Calculated properties

Al-terminated C15 Al2Ca(111) with a flat, clean surface, cut with its top layer 1.73 Å above the next (Ca) layer, primitive surface cell / LAK + Boltzmann transport (remark: the same calculation in r2SCAN missed its lab check on pure metals) / diffuseness 1 - p of electron scattering (share of drift momentum lost, 0 if specular) 0.490 / added resistivity times thickness per surface of a thick film 8.76 μΩ cm nm / diffuseness 1 - p of electron scattering (share of drift momentum lost, 0 if specular) (before relaxation) 0.496 / added resistivity times thickness per surface of a thick film (if it were fully diffuse) 17.86 μΩ cm nm
D019 Al3Y(0001) with one adsorbed H atom per cell, surface unit cell of area 137 Å² / r2SCAN + Boltzmann transport (remark: this method missed its lab check on pure metals) / diffuseness 1 - p of electron scattering (share of drift momentum lost, 0 if specular) 0.491 / added resistivity times thickness per surface of a thick film 29.44 μΩ cm nm / diffuse-scattering cross-section per defect 21.5 Å² / rise in resistivity times thickness over the clean surface's, scaled to one defect per nm² 12.92 μΩ cm nm
fcc Rh(111) with one surface Rh vacancy per cell, surface unit cell of area 100 Å² / PBEsol + Boltzmann transport (remark: the same calculation in r2SCAN missed its lab check) / diffuseness 1 - p of electron scattering (share of drift momentum lost, 0 if specular) 0.779 / added resistivity times thickness per surface of a thick film 4.07 μΩ cm nm / diffuse-scattering cross-section per defect 15.7 Å² / rise in resistivity times thickness over the clean surface's, scaled to one defect per nm² 0.82 μΩ cm nm
(10-10) surface of hexagonal close-packed ruthenium with one adsorbed chlorine atom per surface cell, cut leaving the top layer 0.78 Å over the layer below, lateral cell area 92 Å² / r2SCAN + Boltzmann transport (remark: this method missed its lab check) / diffuseness 1 - p of electron scattering (share of drift momentum lost, 0 if specular) 0.630 / added resistivity times thickness per surface of a thick film (averaged over current directions) 4.26 μΩ cm nm / added resistivity times thickness per surface of a thick film (current along [1-210]) 5.28 μΩ cm nm / added resistivity times thickness per surface of a thick film (current along [0001]) 3.23 μΩ cm nm / diffuse-scattering cross-section per defect 16.2 Å² / rise in resistivity times thickness over the clean surface's, scaled to one defect per nm² 1.10 μΩ cm nm
bcc Mo(110) roughened by 0.75 monolayer of its own atoms on random lattice sites, arithmetic mean, n = 2 samples, simulation cell 112 Å² in area / PBEsol + Boltzmann transport (remark: the same calculation in r2SCAN missed its lab check) / diffuseness 1 - p of electron scattering (share of drift momentum lost, 0 if specular) 0.692 / added resistivity times thickness per surface of a thick film (averaged over current directions) 7.10 μΩ cm nm / added resistivity times thickness per surface of a thick film (current along [001]) 8.22 μΩ cm nm / added resistivity times thickness per surface of a thick film (current along [1-10]) 5.97 μΩ cm nm
CsCl-type OsAl(110) with 15.7 O atoms/nm², randomly deposited and annealed, arithmetic mean, n = 2 samples, simulation cell 102 Å² in area / PBEsol + Boltzmann transport (remark: the same calculation in r2SCAN missed its lab check on pure metals; the bare face reconstructs in this cell) / diffuseness 1 - p of electron scattering (share of drift momentum lost, 0 if specular) 0.735 / added resistivity times thickness per surface of a thick film (averaged over current directions) 7.97 μΩ cm nm / added resistivity times thickness per surface of a thick film (current along [001]) 3.89 μΩ cm nm / added resistivity times thickness per surface of a thick film (current along [1-10]) 12.08 μΩ cm nm
Cl adsorbed on L1_2-Al₃Li(111) (one atom per surface cell), surface unit cell of area 111 Å² / r2SCAN + Boltzmann transport (remark: this method missed its lab check on pure metals) / diffuseness 1 - p of electron scattering (share of drift momentum lost, 0 if specular) 0.700 / added resistivity times thickness per surface of a thick film 10.14 μΩ cm nm / diffuse-scattering cross-section per defect 1.6 Å² / rise in resistivity times thickness over the clean surface's, scaled to one defect per nm² 0.24 μΩ cm nm
fcc Ir(110) with a flat, clean surface, primitive surface cell / PBEsol + Boltzmann transport (remark: the same calculation in r2SCAN missed its lab check) / diffuseness 1 - p of electron scattering (share of drift momentum lost, 0 if specular) 0.483 / added resistivity times thickness per surface of a thick film (averaged over current directions) 3.35 μΩ cm nm / added resistivity times thickness per surface of a thick film (current along [1-10]) 2.45 μΩ cm nm / added resistivity times thickness per surface of a thick film (current along [001]) 4.25 μΩ cm nm / diffuseness 1 - p of electron scattering (share of drift momentum lost, 0 if specular) (before relaxation) 0.456 / added resistivity times thickness per surface of a thick film (if it were fully diffuse) 6.94 μΩ cm nm
Al-terminated CsCl-type NiAl(111) under a thin melt-quenched Al2O3 layer, layer areal density 51 atoms/nm², average of 2 samples, 128 Å² in-plane cell / PBEsol + Boltzmann transport (remark: the same calculation in r2SCAN missed its lab check on pure metals; a learned potential made the layer) / diffuseness 1 - p of electron scattering (share of drift momentum lost, 0 if specular) 0.801 / added resistivity times thickness per surface of a thick film 12.54 μΩ cm nm
Al-terminated L12 Al3Sc(100) with one adsorbed F atom per cell, surface unit cell of area 134 Å² / PBEsol + Boltzmann transport (remark: the same calculation in r2SCAN missed its lab check on pure metals) / diffuseness 1 - p of electron scattering (share of drift momentum lost, 0 if specular) 0.246 / added resistivity times thickness per surface of a thick film 6.55 μΩ cm nm / diffuse-scattering cross-section per defect 30.3 Å² / rise in resistivity times thickness over the clean surface's, scaled to one defect per nm² 8.08 μΩ cm nm
Si-terminated C54 TiSi2(010) under a thin melt-quenched TiN layer, layer of 44 atoms per nm², mean of 2 samples, cut with its top layer 0.72 Å above the next (Ti) layer, 163 Å² surface cell, with a the shortest axis and c the longest / r2SCAN + Boltzmann transport (remark: this method missed its lab check on pure metals; a learned potential made the layer; the bare face reconstructs in this cell; so thin a layer can crystallize, which makes the result depend on the cell) / diffuseness 1 - p of electron scattering (share of drift momentum lost, 0 if specular) 0.801 / added resistivity times thickness per surface of a thick film (averaged over current directions) 15.50 μΩ cm nm / added resistivity times thickness per surface of a thick film (current along [100]) 14.68 μΩ cm nm / added resistivity times thickness per surface of a thick film (current along [001]) 16.35 μΩ cm nm
D022 Al3V(112) with a flat, clean surface, primitive surface cell / PBEsol + Boltzmann transport (remark: the same calculation in r2SCAN missed its lab check on pure metals) / diffuseness 1 - p of electron scattering (share of drift momentum lost, 0 if specular) 0.670 / added resistivity times thickness per surface of a thick film (averaged over current directions) 93.84 μΩ cm nm / added resistivity times thickness per surface of a thick film (current along [11-1]) 120.49 μΩ cm nm / added resistivity times thickness per surface of a thick film (current along [1-10]) 67.52 μΩ cm nm / diffuseness 1 - p of electron scattering (share of drift momentum lost, 0 if specular) (before relaxation) 0.646 / added resistivity times thickness per surface of a thick film (if it were fully diffuse) 140.10 μΩ cm nm
bcc W(100) roughened by 0.75 monolayer of its own atoms on random lattice sites, arithmetic mean, n = 2 samples, simulation cell 161 Å² in area / LAK + Boltzmann transport (remark: the same calculation in r2SCAN missed its lab check; the bare face reconstructs in this cell) / diffuseness 1 - p of electron scattering (share of drift momentum lost, 0 if specular) 0.760 / added resistivity times thickness per surface of a thick film 17.42 μΩ cm nm
(110) face of CsCl-type RhAl with an isolated Cl adatom in each surface cell, surface unit cell of area 100 Å² / PBEsol + Boltzmann transport (remark: the same calculation in r2SCAN missed its lab check on pure metals; a wider cell would probably scatter more) / diffuseness 1 - p of electron scattering (share of drift momentum lost, 0 if specular) 0.229 / added resistivity times thickness per surface of a thick film (averaged over current directions) 6.33 μΩ cm nm / added resistivity times thickness per surface of a thick film (current along [001]) 6.35 μΩ cm nm / added resistivity times thickness per surface of a thick film (current along [1-10]) 6.27 μΩ cm nm / diffuse-scattering cross-section per defect 12.7 Å² / rise in resistivity times thickness over the clean surface's, scaled to one defect per nm² 3.51 μΩ cm nm
D022 Al3Hf(112) with 16.4 O atoms per nm², deposited at random and annealed, arithmetic mean, n = 2 samples, simulation cell 116 Å² in area / LAK + Boltzmann transport (remark: the same calculation in r2SCAN missed its lab check on pure metals) / diffuseness 1 - p of electron scattering (share of drift momentum lost, 0 if specular) 0.875 / added resistivity times thickness per surface of a thick film (averaged over current directions) 23.14 μΩ cm nm / added resistivity times thickness per surface of a thick film (current along [11-1]) 26.39 μΩ cm nm / added resistivity times thickness per surface of a thick film (current along [1-10]) 19.87 μΩ cm nm
fcc Cu(100) with one adsorbed Cu atom per cell, 102 Å² surface cell / r2SCAN + Boltzmann transport (remark: this method missed its lab check) / diffuseness 1 - p of electron scattering (share of drift momentum lost, 0 if specular) 0.149 / added resistivity times thickness per surface of a thick film 1.70 μΩ cm nm / diffuse-scattering cross-section per defect 14.6 Å² / rise in resistivity times thickness over the clean surface's, scaled to one defect per nm² 1.67 μΩ cm nm
C1-structure CoSi₂(111) with Si termination and one Co adatom per simulation cell, as-cut d12 = 0.77 Å, second layer (Co), 147 Å² surface cell / r2SCAN + Boltzmann transport (remark: this method missed its lab check on pure metals; a lower electronic state was found but not used) / diffuseness 1 - p of electron scattering (share of drift momentum lost, 0 if specular) 0.638 / added resistivity times thickness per surface of a thick film 12.04 μΩ cm nm / diffuse-scattering cross-section per defect 47.6 Å² / rise in resistivity times thickness over the clean surface's, scaled to one defect per nm² 8.98 μΩ cm nm
MnP-type PtSi(010) roughened by a half-monolayer strip of its own atoms between two straight steps, steps about 11.9 Å apart, 134 Å² surface cell / PBEsol + Boltzmann transport (remark: the same calculation in r2SCAN missed its lab check on pure metals) / diffuseness 1 - p of electron scattering (share of drift momentum lost, 0 if specular) 0.680 / added resistivity times thickness per surface of a thick film (averaged over current directions) 20.37 μΩ cm nm / added resistivity times thickness per surface of a thick film (current along [100], parallel to the steps) 16.04 μΩ cm nm / added resistivity times thickness per surface of a thick film (current along [001], across the steps) 24.67 μΩ cm nm
clean Zr-terminated ZrAl(010) surface (CrB-type structure), as-cut d12 = 0.96 Å, second layer (Al), 1x1 surface unit cell / r2SCAN + Boltzmann transport (remark: this method missed its lab check on pure metals) / diffuseness 1 - p of electron scattering (share of drift momentum lost, 0 if specular) 0.089 / added resistivity times thickness per surface of a thick film (averaged over current directions) 1.79 μΩ cm nm / added resistivity times thickness per surface of a thick film (current along [100]) 0.32 μΩ cm nm / added resistivity times thickness per surface of a thick film (current along [001]) 3.25 μΩ cm nm / diffuseness 1 - p of electron scattering (share of drift momentum lost, 0 if specular) (before relaxation) 0.080 / added resistivity times thickness per surface of a thick film (if it were fully diffuse) 20.12 μΩ cm nm
Si-terminated C54 TiSi2(010) with a flat, clean surface, cut with its top layer 0.72 Å above the next (Ti) layer, 163 Å² surface cell, with a the shortest axis and c the longest / LAK + Boltzmann transport (remark: the same calculation in r2SCAN missed its lab check on pure metals; the bare face reconstructs in this cell) / diffuseness 1 - p of electron scattering (share of drift momentum lost, 0 if specular) 0.446 / added resistivity times thickness per surface of a thick film (averaged over current directions) 8.63 μΩ cm nm / added resistivity times thickness per surface of a thick film (current along [100]) 4.61 μΩ cm nm / added resistivity times thickness per surface of a thick film (current along [001]) 12.91 μΩ cm nm / diffuseness 1 - p of electron scattering (share of drift momentum lost, 0 if specular) (before relaxation) 0.178 / added resistivity times thickness per surface of a thick film (if it were fully diffuse) 19.37 μΩ cm nm
Al-terminated D022 Al3Ti(101) with a flat, clean surface, cut with its top layer 0.87 Å above the next (Al) layer, termination variant 1, primitive surface cell / LAK + Boltzmann transport (remark: the same calculation in r2SCAN missed its lab check on pure metals) / diffuseness 1 - p of electron scattering (share of drift momentum lost, 0 if specular) 0.357 / added resistivity times thickness per surface of a thick film (averaged over current directions) 10.74 μΩ cm nm / added resistivity times thickness per surface of a thick film (current along [010]) 10.13 μΩ cm nm / added resistivity times thickness per surface of a thick film (current along [10-1]) 11.35 μΩ cm nm / diffuseness 1 - p of electron scattering (share of drift momentum lost, 0 if specular) (before relaxation) 0.388 / added resistivity times thickness per surface of a thick film (if it were fully diffuse) 30.12 μΩ cm nm
I4/mmm Pt2Si(112) with one adsorbed O atom per cell, surface unit cell of area 137 Å² / LAK + Boltzmann transport (remark: the same calculation in r2SCAN missed its lab check on pure metals) / diffuseness 1 - p of electron scattering (share of drift momentum lost, 0 if specular) 0.814 / added resistivity times thickness per surface of a thick film (averaged over current directions) 24.40 μΩ cm nm / added resistivity times thickness per surface of a thick film (current along [11-1]) 20.13 μΩ cm nm / added resistivity times thickness per surface of a thick film (current along [1-10]) 28.65 μΩ cm nm / diffuse-scattering cross-section per defect 1.9 Å² / rise in resistivity times thickness over the clean surface's, scaled to one defect per nm² 0.56 μΩ cm nm
CsCl-type RuSi(110) roughened by 0.5 monolayer of its own atoms on random lattice sites, mean of 2 samples, 96 Å² surface cell / r2SCAN + Boltzmann transport (remark: this method missed its lab check on pure metals; a wider cell would probably scatter more) / diffuseness 1 - p of electron scattering (share of drift momentum lost, 0 if specular) 0.569 / added resistivity times thickness per surface of a thick film (averaged over current directions) 18.67 μΩ cm nm / added resistivity times thickness per surface of a thick film (current along [001]) 16.68 μΩ cm nm / added resistivity times thickness per surface of a thick film (current along [1-10]) 20.72 μΩ cm nm
Si-terminated fluorite NiSi2(111) under a thin melt-quenched Ta layer, average over 2 samples of a layer with 26 atoms/nm², first interlayer spacing 0.78 Å as cut, measured to the next (Ni) layer, 151 Å² surface supercell / PBEsol + Boltzmann transport (remark: the same calculation in r2SCAN missed its lab check on pure metals; a learned potential made the layer; so thin a layer can crystallize, which makes the result depend on the cell) / diffuseness 1 - p of electron scattering (share of drift momentum lost, 0 if specular) 0.776 / added resistivity times thickness per surface of a thick film 21.98 μΩ cm nm